Simulation summary

ordered In0.25Al0.75P in P-43m, Au replacing In (AuIn), an ordered alloy by HSE → most positive stable charge state 1 e, lowest stable defect charge state -2 e
amorphous oxide of In and Zn in the atomic ratio 1:2, O atom (bonded to 2 In and 2 Zn at 1.93 to 2.35 Å), defect-free, quenched sample 3 by r2SCAN with semicore states (remark: such values missed their lab check; a learned potential made the glass) → ¹⁷O quadrupole coupling constant (C_Q) 1.58 MHz
θ-Al2O3, Al monovacancy (VAl), on the Al site with 4 O neighbours at a mean 1.77 Å, net spin 1 μB at charge -2 and 0 μB at charge -3 by DD-r2SCAN + one-dimensional multiphonon theory with HSE06 coupling (remark: an unsure charge correction; from an extrapolated curve; such values missed their lab check badly, and real capture can be far faster) → hole capture cross-section σp at 300 K via direct multiphonon emission, defect charge q = -3 before capture 7.3e-18 cm²
Si–O bond cleavage in SiH(GeH3)2-OH (a cluster model of SiGe) by H3PO4 in aqueous solution, 3 further explicit waters, etchant at 1 mol/L, direct path with no adduct by r2SCAN-D4/SMD//B3LYP-D4 (remark: this method missed its lab check; the change with temperature is unreliable) → log10 k (Eyring, per bond, k in s⁻¹, 80 °C, 1 M etchant) 3.0, log10 k (Eyring, per bond, k in s⁻¹, 160 °C, 1 M etchant) 3.0
otherwise H-covered Ge(110), band of the bend of GeH bonded to two Ge (the lower in wavenumber of 2 such; one mode per cell) at the reacting site after the step GeH3* → GeH* + H2(g) (at two bonded surface atoms (Ge-GeH3 and Ge-H)), 1.4 nm² cell by GGA-PBEsol (remark: not checked against measurements; the product may have lower forms) → absolute IR intensity A per cell (E-field perpendicular to the surface) 0.1 km/mol
clean Si(100)-p(2×2) asymmetric-dimer surface after addition of 13.5 F/nm², one impact of a neutral 25 eV Kr atom, incident along the normal, aimed at a point 0.1 Å from the highest Si atom, on a line that passes 1.30 Å from F 0.8 Å above the top and 1.50 Å from F 0.6 Å above the top, slab at 0 K by r²SCAN (remark: not checked against measurements; the slab is thin for this impact; one trajectory, not a mean) → lasting change in total energy on going from the undisturbed target and free incident particle to the relaxed target plus any departed particles at rest 4.34 eV
substitutional Cl at the O site in a-InGaZnO with In:Ga:Zn = 4:1:1, at an O site originally bonded to Ga at 2.00 Å, Zn at 2.07 Å, In at 2.27 Å, In at 2.30 Å, Fermi level at the conduction band minimum, against ½Cl2 and ½O2 by DD-PBE0 (remark: a learned potential made the glass; not checked against measurements; one site in one model) → formation energy at charge +1 1.27 eV
hydroxyl-covered m-HfO2(-111) with terminal OH at 2.3/nm², bridging OH at 2.3/nm² and H2O at 2.3/nm², O atom (in C5HF6O2; bonded to C; accepting 2 H bonds from O) of reacted hexafluoroacetylacetone (enol) (split into C5HF6O2 (on Hf) and H (on O)), coverage 0.76 per nm² by PBEsol ΔSCF on r2SCAN+rVV10 geometries (remark: its lab check passed, but had no case like this; other products may be lower) → O 1s binding energy (referenced to the vacuum level of the adsorbate-free surface, calibrated to one measured line) 536.85 eV, ΔEB(O 1s) relative to the substrate line 1.96 eV
wurtzite GaN in P63mc, Cd on Ga's site next to Mg on Ga's site, charge -1, spin 1/2, about Cs symmetry, nucleus: N with 3 Ga at 1.91 to 1.92 Å and 1 Mg at 2.05 Å, 3.11 Å from the atom with the most spin by r2SCAN on HSE06 geometries → ¹⁴N NQCC -1.52 MHz, net spin within the atom's Voronoi cell 0.063 electrons
Ta in P42/mnm, H migration by the interstitial mechanism, no tunneling, in the slowest direction, nearly isotropic by RPBE + harmonic transition-state theory on rescaled r2SCAN geometries and vibrations (remark: the same calculation in r2SCAN missed its lab check on activation energies) → log10 diffusivity (m²/s, T = 100 °C) -12.5, log10 diffusivity (m²/s, T = 400 °C) -9.6, log10 diffusivity (m²/s, T = 800 °C) -8.4, diffusion Ea (local Arrhenius slope, 400 °C) 0.46 eV, log10 of the diffusion pre-exponential factor D0 (m²/s) at 400 °C -6.2
gas-phase dissociation Mo(CO)5(SMe2) → Mo(CO)5 + Me2S by r2SCAN-D4//ωB97X-D3(BJ) (remark: not checked against measurements) → ΔE_diss(0 K) 1.38 eV
Ga vacancy near the Al2O3/As-terminated In0.5Ga0.5As(001) interface, 8.3 Å into the In0.5Ga0.5As from interface 1, the upper As-terminated (001) face of In0.5Ga0.5As against Al2O3, at a site bonded to 4 As by TASK (remark: one site in one model; a metastable level in HSE06; not converged with the cell's size; a broken-symmetry spin state; the same calculation in HSE06 missed its lab check) → thermodynamic charge transition level ε(-1/-2) referenced to the In0.5Ga0.5As valence band maximum 0.09 eV
surface obtained by adding 5.6 S atoms per nm² to bare Cu(110), recoil ejection of S from the surface, kick along the outward normal to the S atom, which has 5 S-Cu bonds to the surface and is outermost, 0.72 nm² cell at 0 K by PBEsol on r2SCAN geometries (remark: the same calculation in r2SCAN missed its lab check on differences between elements' cohesive energies) → energy to remove a neutral S atom to infinity without relaxation 5.44 eV
Ni3Si in Pm-3m, solute Sc atoms, rich limits set by the pure elements or spontaneous vacancies, ignoring other compounds by optB86b-vdW on r2SCAN geometries (remark: the same calculation in r2SCAN missed its lab check; this route is in doubt) → equilibrium Ea for Ni-vacancy-assisted diffusion from the ground-state site, Ni-rich 3.92 eV, Si-rich equilibrium activation enthalpy of diffusion via V_Ni, with its most stable site as the zero of energy 1.68 eV
gas-phase ligand exchange TaH3Cp2 + SiH2Cl2 → TaH2Cp2Cl + SiH3Cl by ωB97M-V//ωB97X-D3(BJ) (remark: not checked against measurements; part of the path wasn't followed, so the barrier may be higher) → enthalpy of the singlet transition state relative to the separated reactants at 298 K 77.5 kJ/mol
amorphous InGaZnO4 (cooled at 3 K/ps), H atom (neighbours Zn at 1.65 Å (which has 4 O), Ga at 1.65 Å (2 O); nearest O at 2.58 and 2.60 Å) at an O vacancy with one H 2.3 Å away (charge -1; as H on metal; the missing O was bonded to 2 In and 1 Ga; the metals nearest to the vacant site are Ga at 1.4 Å, In at 1.8 Å, In at 2.2 Å, Ga at 3.3 Å and Zn at 3.5 Å) by LAK on r2SCAN geometries (remark: such values missed their lab check, which had only other elements; a learned potential made the glass; metals trap two of the electrons, and in HSE06 such forms are almost never as stable as charge +1) → ²H QCC (C_Q) 0.104 MHz, EFG asymmetry parameter η 0.11
NH3-promoted aqueous-phase hydrolysis of the Si-O linkage in the Si(OSiH3)3-OSiH3 cluster representing SiO2, 3 further explicit waters, etchant at 1 mol/L, associative path by ωB97M-V/C-PCM//B3LYP-D4 (remark: this method missed its lab check) → ΔG of the reactant complex vs. separated reactants (25 °C) 39.4 kJ/mol, Gibbs energy of activation for TS1 measured from the separated reactants (Si-O formation and H transfer, 25 °C) 74.1 kJ/mol, G_rel of the intermediate (adduct, 25 °C, separated reactants as reference) 38.7 kJ/mol, ΔG of TS2 vs. separated reactants (Si–O cleavage, 25 °C) 76.3 kJ/mol, relative free energy of the product complex (PC) at 25 °C, with the sum of the isolated reactants set to zero 25.1 kJ/mol
wurtzite-type AlN with iron substituted on 8.33% of the cation sites, stress-free, one quasi-random Al44Fe4N48 cell, single domain by r2SCAN+rVV10 (remark: not checked against measurements) → stiffness coefficient C11 392 GPa, stiffness coefficient C12 142 GPa, stiffness coefficient C13 113 GPa, stiffness coefficient C33 370 GPa, stiffness coefficient C44 115 GPa
atomic C adsorbed on Al/Co-terminated CoAl(110) precovered with 14.3 Al per nm², 0.91 nm² cell by RPBE//rev-vdW-DF2 (remark: the same calculation in rev-vdW-DF2 missed its lab check on clean surfaces; the surface itself rearranges) → formation energy w.r.t. CH4(g) + H2(g) 1.93 eV, adsorption energy penalty vs. the clean surface (positive = weaker binding) -0.02 eV
a shorted capacitor of wurtzite Al0.67Sc0.33N (0001) between Ti-ended TiN(111) electrodes, 8 cation planes thick, ordered alloy with zigzag chains of the rarer cation, rock-salt TiN strained to fit the film, abrupt single-domain model, with Mo in place of the metal of the electrode's first plane at its top interface, polarized toward the top interface by RPBE on r2SCAN+rVV10 geometries (remark: not checked against measurements; the electrode is strained by up to 5.6%) → electric field in the film perpendicular to the interfaces (positive in the polarisation direction) 5.3 MV/cm
amorphous In-Zn oxide (In:Zn = 5:1), Zn atom (neighbours O at 1.93, 2.01, 2.04, 2.16 and 2.26 Å; nearest metal Zn at 2.84 Å; 2.36 Å from the defect) at interstitial H (charge +1; as a hydroxyl; nearest metals Zn at 2.4 Å, In at 2.6 Å, Zn at 2.7 Å, In at 2.7 Å and In at 2.8 Å) by HSE06 on r2SCAN geometries (remark: such values missed their lab check; a learned potential made the glass) → ⁶⁷Zn NQCC (C_Q) -17.6 MHz, EFG asymmetry parameter η 0.41
monoclinic ZrO2 in P21/c, N on O's site next to interstitial F, charge -1, spin 1/2, on the O site with 3 Zr at a mean 2.09 Å, about C1 symmetry, nucleus: Zr with 6 O at 2.07 to 2.35 Å, 1 N at 2.13 Å and 1 F at 2.54 Å, 2.13 Å from the atom with the most spin by HSE (remark: this charge is never the stable one) → CQ(⁹¹Zr) -49.2 MHz, EFG asymmetry parameter η 0.73, net spin within the atom's Voronoi cell -0.003 electrons, p-projected spin magnetization within the atom's PAW sphere 0.001 electrons, atomic d spin population ρd (PAW sphere) -0.005 electrons, atomic f spin population ρf (PAW sphere) 0.001 electrons
reaction Rh(EtCp)(chd)* → Rh(cyclo[C(CHCH3)CHCHCHCH])(chd)* + H* on Rh(211), chd: 1,3-cyclohexadiene by RPBE//rev-vdW-DF2 (remark: an adsorbate's ring lies on the surface, and has nearly left its metal) → activation energy (Ea) relative to the adsorbed reactant state 0.87 eV
the aqueous cleavage of the Si-O bond of Si(CH3)2-O in the ring Si(CH3)2O(SiH2O)3 (a cluster model of a low-k organosilicate) by HF with H3O⁺, 3 further explicit waters, etchant at 1 mol/L, its parts already together, direct path with no adduct by PBE0-D3(BJ)/SMD//B3LYP-D4 (remark: this method missed its lab check) → ΔG‡ at 25 °C (maximum rise in G from the reactants or any prior minimum) 92.9 kJ/mol, log₁₀(k_TST/s⁻¹) per bond (25 °C, [preassociated etchant] = 1 M) -3.5